Q: What does HSE06 ΔSCF on r2SCAN+rVV10 geometries give for an O atom (in a molecule with no bond to the surface; bonded to C and Si; accepting an H bond from O; one of 2 alike) of intact adsorbed SiPh(OMe)3 on a-SiO₂ with OH coverage of 4.1 nm⁻² (coverage 0.69 per nm²) (remark: its lab check passed, but had no case like this; one small patch, and a learned potential made the glass; the surface is metastable, as it has a lower form)?
A: The core-level O 1s binding energy (from the vacuum level of the adsorbate-free surface, calibrated to one measured line) is 538.19 eV and the core-level O 1s binding-energy shift (relative to the substrate's own line) is 0.02 eV.

Task: estimate the PBEsol ΔSCF on r2SCAN+rVV10 geometries result for a surface O atom (bonded to 2 Al; accepting an H bond from O; 2.5 Å below the surface's top heavy atom) of amorphous Al2O3 with 7.2 OH per nm² (remark: one small patch, and a learned potential made the glass; the surface is metastable, as it has a lower form).
Answer: core-level O 1s binding energy (from the vacuum level, calibrated to one measured line) 535.89 eV and core-level O 1s binding-energy shift (relative to the substrate's own line) -0.15 eV

Q: What does HSE06 ΔSCF on r2SCAN+rVV10 geometries give for a surface O atom (bonded to 3 Hf; 3.3 Å below the adsorbate-free surface's top heavy atom; one of 2 alike) beside intact adsorbed Hf(NMe2)4 on fluorinated monoclinic HfO2(-111), with 18.3 F per nm² (coverage 0.76 per nm²) (remark: its lab check passed, but had no case like this; the surface is metastable, as it has a lower form; a bond of the surface opens)?
A: The core-level O 1s binding energy (from the vacuum level of the adsorbate-free surface, calibrated to one measured line) is 537.62 eV and the core-level O 1s binding-energy shift (relative to the substrate's own line) is -0.32 eV.

Task: estimate the r2SCAN ΔSCF on r2SCAN+rVV10 geometries result for a surface O atom (bonded to H and Ga, and to Ta of the adsorbate; donating an H bond to O; 0.5 Å below the adsorbate-free surface's top heavy atom) beside intact adsorbed Ta(NMe2)5 on amorphous InGaZnO4 with 6.9 OH per nm² (coverage 0.86 per nm²) (remark: its lab check passed, but had no case like this; one small patch, and a learned potential made the glass; the surface is metastable, as it has a lower form; at best metastable, as a reacted form is lower).
Answer: core-level O 1s binding energy (from the vacuum level of the adsorbate-free surface, calibrated to one measured line) 536.22 eV, core-level O 1s binding-energy shift (relative to the substrate's own line) 1.67 eV, initial-state part of the O 1s shift (relative to the substrate's own line) 0.74 eV and final-state (screening) part of the O 1s shift (relative to the substrate's own line) 0.93 eV

Task: estimate the HSE06 ΔSCF on r2SCAN+rVV10 geometries result for a surface O atom (bonded to 2 H and Zn; donating an H bond to Cl, donating an H bond to O; 0.7 Å above the adsorbate-free surface's top heavy atom) beside reacted SiCl4 (split into Cl3Si (on O) and Cl (on Zn)) on hydroxylated wurtzite ZnO(0001), with 5.6 bridging OH per nm² (coverage 0.92 per nm²) (remark: its lab check passed, but had no case like this; the slab has an unscreened polarization field; the slab's own field lowers the top's lines by roughly 0.2 eV against the substrate's; other products may be lower).
Answer: core-level O 1s binding energy (from the vacuum level of the adsorbate-free surface, calibrated to one measured line) 536.36 eV and core-level O 1s binding-energy shift (relative to the substrate's own line) 3.24 eV